DFT results

r2SCAN meta-GGA run on a-In-Zn-O (cation ratio In:Zn = 5:1), O atom (bonded to 4 In; 2.78 Å from the defect) at an O vacancy holding two H (charge 0; as two H on metals; the missing O was bonded to 2 In and 1 Zn; nearest metals Zn at 2.0 Å, In at 2.2 Å, In at 2.5 Å, Zn at 2.7 Å and In at 3.5 Å) (remark: such values missed their lab check; a learned potential made the glass; includes a lasting rearrangement of the glass) finished: electric quadrupole coupling constant C_Q of the O-17 nucleus = 2.15 MHz, asymmetry ηQ of the quadrupole coupling tensor = 0.38
LAK on r2SCAN geometries run on amorphous In-Ga oxide (In:Ga = 1:1), O atom (bonded to 2 In and 2 Ga; to 1 In and 2 Ga without the defect; 3.36 Å from the defect) at interstitial H (charge -1; as H on metal; nearest metals Ga at 1.6 Å, In at 2.0 Å, Ga at 2.7 Å, In at 2.7 Å and Ga at 3.3 Å) (remark: such values missed their lab check; a learned potential made the glass; usually not the lowest form at this charge) finished: electric quadrupole coupling constant C_Q of the O-17 nucleus = 4.27 MHz